DFT results

Formula & Space group & System & Method & Result \\
\hline
CdI2-type SnSe$_2$ & - & isolated sheet, 2 monolayers & PBE+D3(BJ) & nearest-neighbor distance averaged over all atoms 2.726 Å; vertical height h between the lowest and highest atoms 9.198 Å; mean spacing of neighbouring layers 6.008 Å \\
NbLiS$_3$ & #148 & (11-20) surface plane, 9.2 Å thin film & GGA-PBEsol & nearest-neighbor distance averaged over all atoms 2.340 Å; film thickness t from the outermost nuclear positions 8.936 Å; separation of the closest pair of atoms 2.231 Å \\